At the CCSD(T)-corrected RPA+rSE//r²SCAN+rVV10 level, SiH4 on the silanol-free α-quartz SiO2(0001) surface terminated by Si–O–Si bridges (undissociated, 0.70 molecules/nm²) (remark: not checked against measurements) shows an E_ads (negative for stable adsorption) of -0.15 eV.
According to ωB97M-V//r²SCAN+rVV10, Hf(NEt2)4 adsorbed on Si(100)-(2×1), with one OH and one H on each dimer, and every OH on the same side of the row (undissociated, 0.42 molecules/nm²) (remark: not checked against measurements; at best metastable, as a reacted form is lower in r2SCAN+rVV10) has an E_ads (negative for stable adsorption) of -1.11 eV.
According to rev-vdW-DF2//r²SCAN+rVV10, the GaCl3/m-HfO2(-111) adsorption system, fluorinated surface with 18.3 fluorine atoms/nm² (undissociated, 0.76 molecules/nm²) (remark: not checked against measurements; counts from the monomer, though the vapour can be largely dimers; the surface is metastable, as it has a lower form; a bond of the surface opens) has an E_ads (negative for stable adsorption) of -0.67 eV.
At the ωB97M-V//r²SCAN+rVV10 level, CNMe adsorbed on hydroxylated α-Al2O3(0001), with 15.3 bridging OH per nm² (undissociated, 0.73 molecules/nm²) (remark: not checked against measurements) shows an E_ads (negative for stable adsorption) of -0.41 eV.